Computed values

* tantalum heminitride (P-31m), tantalum-site lanthanum: r²SCAN La Bader charge 1.05 e, μ(La) 0 μB, defect relaxation volume 12.3 Å3, minimum La-N distance 2.33 Å
* Si•(Si₂Ge) dangling bond near the HfO2/SiO2/Si0.75Ge0.25(001) interface with the Si0.75Ge0.25 held to the Si in-plane lattice, 0.4 Å into the Si0.75Ge0.25 from interface 1, the upper (001) face of Si0.75Ge0.25 against SiO2, total charge 0, reaction: Si• + HCl → Si-Cl + H: LC-ωPBE (remark: one path at one site in one model; the released atom ends up bonded, not free; an end point may not be fully relaxed; not checked against measurements) activation energy of the forward reaction 1.66 eV
* glassy TiSi2O6, reaction Si-O + NH3 → Si-NH2 + H-O of one molecule with one Si-O bond, average of 3 typical bonds: PBE0-D3(BJ) on r²SCAN+rVV10 geometries (remark: barely checked against measurements; a learned potential made the glass; probably about 0.2 eV too low, to judge by coupled cluster on molecules; the search is unsure in glasses with a metal; at some sites the attacked bond doesn't fully break; includes the molecule's move from another atom, where it may react more easily) ETS − E(lowest state of the molecule beside the bond) 2.48 eV
* monoclinic hafnium(IV) oxide, indium-lutetium pair (In_Hf–Lu_Hf), μ_tot(q = 0) = 0 μB, μ_tot(q = -1) = 1 μB: HISS (remark: one charge is never the lowest (negative U); from an extrapolated curve; such values missed their lab check) lattice relaxation energy in charge state 0, starting from the relaxed structure of charge state -1 3.55 eV
* indium gallium zinc oxide (P2/m), indium-site tungsten, Ga and Zn ordered in rows, charge +2, spin 1/2, on the In site with 6 O at a mean 2.19 Å, about Ci symmetry, nucleus: Zn with 4 O at 1.96 to 2.06 Å, 3.58 Å from the atom with the most spin, mean of 2 alike: DD-PBE0 on HSE06 geometries (remark: sensitive to the k-mesh) ⁶⁷Zn quadrupolar coupling constant CQ 10.1 MHz, ∫(ρ↑ − ρ↓) dV over the atom's Voronoi cell 0.002 electrons
* antipolar orthorhombic (Pbca) ZrO2 with Al on 3.12% of the cation sites and Cl on 1.56% of the anion sites, stress-free, one quasi-random Zr31AlO63Cl cell: r²SCAN (remark: not checked against measurements) pseudocubic lattice parameter, shortest axis 5.044 Å, intermediate edge length of the pseudocubic cell 5.106 Å, largest of the three pseudocubic cell lengths 5.282 Å
* lithium fluoride (Fm-3m), cleavage along the (210) plane, interlayer spacing 0.89 Å at the cut, mixed Li/F termination on both faces: r²SCAN+rVV10 on r²SCAN geometries (remark: not checked against measurements) relaxed W_sep (1×1 cell, total for the two surfaces) 1.68 J/m2, ideal work of separation W_sep to create two unrelaxed surfaces 1.937 J/m2, critical stress σc for rigid cleavage, estimated at the r²SCAN peak-stress opening 13.4 GPa
* amorphous InGaZnO_x (In/Ga/Zn molar ratio 1/4/1), Ga atom (bonded to 4 O and 1 H; to 5 O without the defect; 2.11 Å from the defect) at an O vacancy holding one H (charge +1; as H on metal; the missing O was bonded to 2 Ga and 1 Zn; nearest metals Ga at 1.7 Å, Ga at 2.2 Å, Zn at 2.7 Å, Ga at 2.9 Å and Ga at 3.5 Å): r²SCAN (remark: not checked against measurements; a learned potential made the glass; without the cell's charged background, about 0.2 eV higher per unit of positive charge; with the core hole its sign may differ) initial-state Ga 1s core-level shift (CLS) from the mean Ga binding energy in the defect-free film 0.58 eV, initial-state gallium 1s core-electron binding energy minus that of the same atom without the defect 0.56 eV
* anatase TiO2 (I41/amd), Mn on Ti's site, net spin 2 μB at charge +1 and 3 μB at charge 0: HSE06 + one-dimensional multiphonon theory (remark: the same atoms are lower as another defect; the spin is unsure; may be a broken-symmetry spin state; the host also self-traps holes; from an extrapolated curve; such values missed their lab check badly, and real capture can be far faster) direct multiphonon-emission cross section for valence-band hole capture at room temperature, q = 0 1.5e-15 cm², direct multiphonon-emission cross section for valence-band hole capture at 150 K, q = 0 1.6e-15 cm², direct multiphonon-emission cross section for valence-band hole capture at 450 K, q = 0 1.5e-15 cm², direct multiphonon hole capture coefficient at room temperature for the defect in charge state 0 1.4e-08 cm³/s, apparent activation energy Eσ for hole capture at charge 0, from the cross-section near 300 K 0.00 eV
* tungsten hemicarbide (P-31m), vacancy-mediated migration of magnesium, replacing tungsten, with a tungsten-site vacancy as its partner: r²SCAN (remark: not checked against measurements) solute–vacancy binding enthalpy at 0 K (positive when the pair is bound) 0.08 eV
* Cu2Al3 (P-3m1), free-standing (11-20) slab, 0.41 nm thick,, 2 atomic layers thick, [1-100] transport direction, T = 300 K: r²SCAN (remark: not checked against measurements) ballistic conductance per unit width 3.98 G₀/nm, area-specific ballistic conductance G_bal/A 0.753 ×10¹⁵ S/m², per-area ballistic conductance ratio (G/A)/(G/A)_bulk 1.35, fraction of bulk conductivity at the same constant scattering time 1.10
* Se solute atom in the [001]-tilt Σ5 (210) symmetric grain boundary of bcc Mo, 0.89 nm² per solute atom: RPBE (remark: only its sign in r2SCAN was checked against measurements) Rice-Wang change in work of separation per solute atom, solute left in its as-cleaved position (negative if embrittling) -2.49 eV
* Li2Sn5 (P4/mbm), geometry optimized at the r²SCAN level: r²SCAN + spin-orbit coupling vF (Fermi-surface average) 11.7 ×10⁵ m/s
* dissociation of adsorbed CH3C(CH3)NCHCH into adsorbed CH3CCH3 and CHCHN on the Al-terminated NiAl(100) surface: harmonic transition-state theory on rev-vdW-DF2 (remark: this method missed its lab check on barriers) log10 of the rate constant of the forward reaction in s⁻¹ at 200 °C 5.3, log10 of the rate constant of the forward reaction in s⁻¹ at 300 °C 6.6, log10 of the rate constant of the forward reaction in s⁻¹ at 400 °C 7.6, log10 of the reverse rate constant in s⁻¹ at 300 °C, per site at unit coverages -0.2
* HfCp(NMe2)3 adsorbed on bare β-Ga2O3(010), adsorbed without dissociation, 0.73/nm²: r²SCAN+rVV10 (remark: partly dissociated, with a bond stretched by over 18%; the surface is metastable, as it has a lower form; a bond of the surface opens) adsorbate strain energy (distortion/interaction analysis) 5.54 eV
* amorphous In-Ga-Zn oxide (In:Ga:Zn = 3:2:1), O atom (neighbours Ga at 1.86 Å (which has 4 O), In at 2.14 Å (5 O), In at 2.17 Å (5 O); 2.06 Å from the defect) at an O vacancy (charge +2; the missing O was bonded to 3 In; nearest metals In at 2.0 Å, In at 2.3 Å, In at 2.4 Å, Ga at 3.1 Å and Ga at 3.4 Å): r²SCAN with half a core hole (remark: such values missed their lab check; a learned potential made the glass) O K-edge XAS onset shift vs. the same atom in the defect-free structure -0.34 eV, O K-edge XAS spectral centroid relative to that of the same atom in the absence of the defect 0.00 eV
* substrate-free HfO2 film 6 cation layers thick, cut parallel to the (001) plane of the antipolar Pbca crystal, bare slab with 2 Al replacing Hf in the second cation layer and 1 oxygen vacancy per 52 Å² in-plane cell, indices in the 10.0 × 5.2 × 5.0 Å basis: one-shot HSE06 on r²SCAN+rVV10 orbitals and geometries (remark: not checked against measurements; includes a move of the O vacancy to the surface; the k-mesh can miss a band edge) ionization potential (IP) at the face nearest the dopants 8.37 eV, VBM depth below the far-side vacuum level 7.29 eV, E_vac − E_CBM at the surface near the dopants 3.69 eV, far-side electron affinity 2.61 eV, theoretical energy gap (counting any surface states) 4.67 eV
* borosilicate glass with a 4:15 molar ratio of boron to silicon (model composition Si30B8O72), reaction B-O + HCl → B-Cl + H-O of one molecule with one B-O bond, one bond chosen for product stability, 1.37 Å long, coordination 3 O at the attacked B and 2 B at the leaving O, angle at that O 130°: r²SCAN on r²SCAN+rVV10 geometries (remark: the same calculation in r2SCAN+rVV10 missed its lab check on reaction energies; the glass is a bond-switching model) reaction energy relative to the gas-phase molecule and the pristine glass (negative = exothermic) -0.20 eV
* a-Ga-Zn-O (cation ratio Ga:Zn = 1:5), O atom (neighbours Ga at 1.87 Å (which has 4 O), Zn at 1.89 Å (3 O), Zn at 1.99 Å (4 O), Zn at 2.37 Å (4 O); 2.66 Å from the defect) at an O vacancy (charge +2; the missing O was bonded to 1 Ga and 2 Zn; nearest metals Zn at 2.2 Å, Zn at 2.3 Å, Ga at 2.7 Å, Ga at 3.1 Å and Zn at 3.3 Å): r²SCAN with a full core hole (remark: such values missed their lab check; a learned potential made the glass; includes a lasting rearrangement of the glass) O K-edge XAS onset shift vs. the same atom in the defect-free structure -0.21 eV, O K-edge XAS spectral centroid relative to that of the same atom in the absence of the defect 0.01 eV
* aluminium nitride, aluminum-site osmium, μ_tot(q = +1) = 0 μB, μ_tot(q = 0) = 1 μB: HSE06 (remark: such values missed their lab check) lattice relaxation energy in charge state +1, starting from the relaxed structure of charge state 0 0.80 eV, HR factor, q = +1, starting at the q = 0 geometry 14, ħΩ (charge +1, +1/0 configuration coordinate) 47 meV, lattice relaxation energy in charge state 0, starting from the relaxed structure of charge state +1 0.76 eV, HR factor, q = 0, starting at the q = +1 geometry 14, ħΩ (charge 0, +1/0 configuration coordinate) 45 meV
* hydroxylated m-ZrO2(001) at a bridging OH coverage of 7.5 nm⁻², surface O atom (bonded to 2 Zr, and to Hf of the adsorbate; 0.2 Å below the adsorbate-free surface's top heavy atom) beside the adsorbed product of the step O-H* + O-Hf(NEtMe)3* → (O)2Hf(NEtMe)2* + HNEtMe (earlier: Hf(NEtMe)4 binds at O-H and loses NEtMe as HNEtMe), adsorbate coverage of 0.93 per nm²: HSE06 ΔSCF on r²SCAN+rVV10 geometries (remark: its lab check passed, but had no case like this; the product may have lower forms) O 1s core ionization energy (relative to the vacuum level of the surface with no adsorbate, calibrated using one experimental peak) 535.70 eV, oxygen 1s core-electron binding energy shift (ΔCEBE) from the same level in the substrate 0.66 eV
* otherwise H-covered Si(110), those unreacted Si-H bonds that were held in place (8 per cell) around the step SiH3Cl(g) → SiH3* + Cl* (at two bonded surface atoms (bare Si and bare Si)), 1.3 nm² cell: finite-field PBEsol (remark: not checked against measurements; the product may have lower forms; each bond is taken as a local mode) summed IR stretch intensity (after the step, E ⊥ surface) 42 km/mol
* near-interface O vacancy in HfSiO4/Si(001), 1.2 Å into the amorphous HfSiO4 from interface 2, the lower (001) face of Si against HfSiO4, at a site bonded to 1 Hf + 1 Si, Fermi level at the VBM of Si, against O2 molecules: HSE06 (remark: one site in one model; not converged with the cell's size; a lower structure may be missing; not checked against measurements) E^f (q = +2) 6.04 eV
* hafnium zirconate (Pc), hafnium-site tungsten, polar orthorhombic phase, Hf and Zr in alternate (001) planes, charge +1, spin 1/2, about C1 symmetry, nucleus: Hf with 7 O at 2.02 to 2.26 Å, 3.79 Å from the atom with the most spin: PBEsol on HSE06 geometries ∫(ρ↑ − ρ↓) dV over the atom's Voronoi cell 0.005 electrons
* gaseous LuO, name: lutetium monoxide: binary-encounter-Bethe (BEB) theory on G0W0 levels//ωB97X-D3(BJ) (remark: not checked against measurements) total electron-impact ionization cross section at 8 eV 0.220 Å², total electron-impact ionization cross section at 10 eV 0.743 Å², total electron-impact ionization cross section at 12 eV 1.59 Å², total electron-impact ionization cross section at 15 eV 2.66 Å², total electron-impact ionization cross section at 20 eV 4.04 Å², total electron-impact ionization cross section at 30 eV 5.63 Å²
* α-phase AlF3(11-20), reaction Al* + 3 F* + 3 Ga(NMe2)3(g) → Al vacancy + Al(NMe2)3(g) + 3 GaF(NMe2)2(g) at a top Al atom (originally bonded to 5 F), 1.39 nm² slab cell: ωB97M-V//r²SCAN+rVV10 (remark: r2SCAN+rVV10 missed its lab check on which materials etch) overall reaction energy, normalised to the number of atoms removed 5.04 eV
* C diffusion along the fcc-Ir (001) Σ5 twist grain boundary: r²SCAN (remark: this method missed its lab check) carbon interstitial migration energy in the [310] direction 1.23 eV, carbon interstitial migration energy in the [-130] direction 1.23 eV
* 16-formula-unit rock-salt MgO cell with 2 Ga on the Mg sublattice and 1 empty Mg site, minimum-energy configuration among those sampled, fully optimized, I4/mmm symmetry, a ≤ b ≤ c in pseudocubic notation: PBEsol (remark: the same calculation in PBEsol on the r2SCAN+rVV10 structure missed its lab check) ε∞,aa 3.31, b-axis optical permittivity 3.31, high-frequency relative permittivity parallel to the c axis 3.37
* Si2Cl6* scission to SiCl2SiCl3* + Cl* on Si-terminated IrSi (011) (axis convention b < a < c) precovered by 7.6 Si nm⁻², slab cell with a surface area of 1.57 nm²: RPBE//rev-vdW-DF2 ETS relative to the gas-phase reactant 1.12 eV
* gaseous La(NH2)(NEtMe)2⁻, doublet, anion of: amidobis(ethylmethylamido)lanthanum: ωB97X-D3(BJ) Hirshfeld atomic charge of La 0.19 e, total Hirshfeld charge of the coordinated NH2 group -0.38 e, least positive Hirshfeld charge on one ethylmethylamido ligand -0.41 e, most positive Hirshfeld charge on one ethylmethylamido ligand -0.40 e, Hirshfeld spin on La 0.89, spin population of the amido fragment from Hirshfeld analysis 0.01
* clean Si-Co-Si trilayer-terminated CoSi2(111), surface Si atom (bonded to 4 Co and 3 Si, and to Mo of the adsorbate; 1.5 Å below the adsorbate-free surface's top heavy atom) beside reacted MoOCl4 (split into Cl2MoO (on Co and Si), Cl (on Si) and Cl (on Co and Si)), adsorbate coverage of 0.91 per nm²: r²SCAN ΔSCF on r²SCAN+rVV10 geometries (remark: its lab check passed, but had no case like this; other products may be lower) Si 2p3/2 binding energy (referenced to the Fermi level, calibrated to one measured line) 99.50 eV, silicon 2p3/2 core-electron binding energy shift (ΔCEBE) from the same level in the substrate 0.11 eV, initial-state component of the Si 2p3/2 binding energy shift with respect to the substrate line 0.10 eV, screening component of the substrate-referenced silicon 2p3/2 binding-energy shift 0.01 eV
* the aqueous equilibrium [Mn(CH2N5)(H2O)5]⁺ + CH2N5⁻ ⇌ [Mn(CH2N5)2(H2O)4] + H2O, ligand, in any protonation state: 5-aminotetrazolate: PBE0-D3(BJ)/SMD//B3LYP-D4 with no outer waters (remark: the same calculation in ωB97M-V/SMD missed its lab check; the method's mean absolute error on like measurements is 10.0 log units) log10 of the complex formation constant at 25 °C 4.3